zinc-blende cadmium(II) sulfide, Si in an interstitial position (Siᵢ) / hybrid DFT (HSE06) (remark: a lower state may be missing; a further charge may be stable; this method missed its lab check) / lowest value of q among the stable charge states: 0.00 e
gaseous OsCl3, name: osmium trichloride / binary-encounter-Bethe (BEB) theory on Hartree-Fock orbitals with an ωB97M-V threshold (remark: not checked against measurements; Hartree-Fock's electronic state may differ from DFT's) / peak electron-impact TICS: 13.4 Å² / electron energy at which the ionization cross section peaks: 74 eV
wurtzite-structure GaN containing 33.3 at.% calcium and 16.7 at.% tantalum relative to total cations, zero stress, one Ga₂₄Ca₁₆Ta₈N₄₈ SQS supercell, coherent switching path through the planar layered-hexagonal structure / r2SCAN+rVV10 (remark: not checked against measurements) / energy barrier for polarization reversal: 109.9 meV per formula unit / ΔE between final and initial polarization states, E_final − E_initial, with dopants kept on their original sites: -15.8 meV per formula unit / half of the polarisation reversal 2P_s along the c-axis: 108.0 μC cm⁻²
a-HfO₂ with an OH site density of 6.7 sites/nm², reaction O-H* + Mo(C6H6)2 → O-Mo(C6H6)(C6H6·H)*, 1.19 nm² supercell / HSE06-D3(BJ)//r2SCAN+rVV10 (remark: r2SCAN+rVV10 missed its lab check on barriers; a lower path may exist; a structure isn't fully relaxed; one patch of a glass that a learned potential made) / ΔE‡ relative to the separated reactants: 0.57 eV
clean Si(001)-2x1, reaction C (adatom) + Si (top layer) → C (top layer) + Si (adatom) (an adatom's exchange into the top layer), 2.36 nm² surface cell / rev-vdW-DF2//r2SCAN+rVV10 (remark: not checked against measurements) / activation energy Ea: 0.88 eV / energy barrier of the reverse step: 1.40 eV
wurtzite Zn₀.₆₇Mg₀.₃₃O:Zr with 2.08% cation-site substitution and 2.08% of cation sites vacant for charge compensation, unstressed, disorder represented by a single Zn₃₀Mg₁₆ZrO₄₈ quasirandom cell / DFT (r2SCAN) (remark: the same calculation in r2SCAN+rVV10 missed its lab check) / in-plane optical dielectric constant (perpendicular to c): 3.61 / εzz^∞ (z ∥ c): 3.69
Sb_6 cluster supported on a WS₂ monolayer, most favorable adsorption geometry found, cluster unreacted with the surface / DFT-PBEsol (remark: the same calculation in r2SCAN+rVV10 missed its lab check) / average adatom–adatom binding energy per atom of the cluster, isolated-adatom reference (positive = attractive): 2.44 eV / binding energy of one atom to the rest of the adsorbed cluster, relative to an isolated adatom (positive if bound): 2.99 eV / per-atom atomization energy of the supported cluster, to free atoms and the bare surface: 2.64 eV / energy cost of dividing into two surface-bound clusters with 4 and 2 atoms: 1.48 eV / energy cost of dividing into two surface-bound clusters with 3 and 3 atoms: 2.91 eV
(CH₃)₃CN/MoSi₂(110) adlayer (tetragonal, Mo/Si-terminated substrate), surface cell area 1.61 nm² / rev-vdW-DF2 (remark: not checked against measurements) / integral formation energy per adsorbate at 0.6 nm⁻² coverage, vs. CH₄(g), NH₃(g) and H₂(g): 1.22 eV / integral formation energy per adsorbate at 1.2 nm⁻² coverage, vs. CH₄(g), NH₃(g) and H₂(g): 1.26 eV / integral formation energy per adsorbate at 1.9 nm⁻² coverage, vs. CH₄(g), NH₃(g) and H₂(g): 1.30 eV / integral formation energy per adsorbate at 2.5 nm⁻² coverage, vs. CH₄(g), NH₃(g) and H₂(g): 1.50 eV / integral formation energy per adsorbate at 3.1 nm⁻² coverage, vs. CH₄(g), NH₃(g) and H₂(g): 1.72 eV
elementary step CF₃CHO* + * → CF₃CO* + H* on Ir(211) / rev-vdW-DF2 / transition-state C–H bond length for the bond being broken: 1.44 Å / magnitude of the imaginary frequency at the transition state in the rigid-slab approximation: 565 1/cm / transition-state net Bader charge of the adsorbate: -0.41 e / E_ZPE(TS) − E_ZPE(IS): -0.12 eV
Al(C₂H₅)₂Cl* fragmentation step giving Al(C₂H₅)Cl* + C₂H₅* on a CoAl(110) slab with an Al/Co mixed termination / rev-vdW-DF2 (remark: this method missed its lab check) / reaction barrier measured from the adsorbed reactant: 0.01 eV / Ea,app (from the gas-phase reactant): -1.76 eV
the gas-phase dissociative electron attachment e⁻ + SnH2(OH)2 → SnH2(OH) + OH⁻ / ωB97M-V//ωB97X-D3(BJ) (remark: not checked against measurements) / minimum energy thermochemically required for the reaction at 0 K: 2.23 eV
amorphous InGaZnO4 (cooled at 270 K/ps), H atom (neighbours Zn at 1.59 Å (which has 3 O), In at 1.83 Å (5 O); nearest O at 2.53 and 2.58 Å) at interstitial H (charge -1; as H on metal; nearest metals Zn at 1.6 Å, In at 1.8 Å, Zn at 3.0 Å, Ga at 3.2 Å and In at 3.3 Å) / LAK on r2SCAN geometries (remark: such values missed their lab check, which had only other elements; a learned potential made the glass; usually not the lowest form at this charge; includes a lasting rearrangement of the glass) / ²H C_Q: 0.094 MHz / electric field gradient asymmetry parameter: 0.14
wurtzite gallium mononitride (P6₃mc, No. 186), diffusion of the Sn_Ga-V_Ga complex, path: the lowest for long-range travel within one plane, charge -2 / DFT (r2SCAN) (remark: a rival form or path lies close; not checked against measurements) / lowest principal value of the migration dipole tensor, P_saddle − ⟨P_ground⟩ with the ground state averaged over its orientations (positive when it dilates the lattice): -6.6 eV / middle eigenvalue of ΔP = P_saddle − ⟨P_ground state⟩, with ⟨ ⟩ the average over orientations (positive for lattice expansion): 3.5 eV / maximum eigenvalue of the elastic dipole difference P_saddle − ⟨Pgs⟩, with ⟨ ⟩ the average over orientations (positive = expansive): 7.5 eV
the gas-phase dissociative ionization e⁻ + TaCl4(OSiMe3) → TaCl4⁺ + OSiMe3 + 2 e⁻ / ωB97M-V//ωB97X-D3(BJ) (remark: not checked against measurements) / minimum energy thermochemically required for the reaction at 0 K: 12.10 eV
O-covered Mo(110) (0.50 ML, threefold sites, 2×1), surface O atom (bonded to 3 Mo, and to Hf of the adsorbate; 0.1 Å above the adsorbate-free surface's top heavy atom; one of 2 alike) beside reacted Hf(NMe2)4 (split into C6H18HfN3 (on Mo and O) and C2H6N (on Mo)), 0.89 nm⁻² coverage / RPBE ΔSCF on r2SCAN+rVV10 geometries (remark: its lab check passed, but had no case like this; other products may be lower) / O 1s core-level binding energy (CLBE, Fermi-level reference, aligned to one measured peak): 530.76 eV
amorphous Si3N4 with 4.3 NH2 and 4.3 NH per nm², reaction N-H* + Ru(EtCp)2 → N-Ru(EtCp)* + EtCpH (Ru(EtCp)2 = bis(ethylcyclopentadienyl)ruthenium) at a full inhibitor layer of 2,2,6,6-tetramethyl-3,5-heptanedione (enol) (bound by Hthd + NH2* → C11H19O2* + NH3; 1.7 per nm²), less one molecule per cell,, 1.16 nm² cell / ωB97M-V//r2SCAN+rVV10 (remark: not checked against measurements; its edge-sharing tetrahedra may be unusually reactive; one patch of a glass that a learned potential made; the reference layer relaxed to a lower form; the slab has a lower form) / ΔE‡ relative to the separated reactants: 1.81 eV / transition-state destabilization by the inhibitor (positive if raised), inhibited minus uninhibited surface at their respective best sites: -0.17 eV / energy change of reaction from isolated reactants to adsorbed products: 0.91 eV / reaction energy to the fully separated products, referenced to the separated reactants: 2.65 eV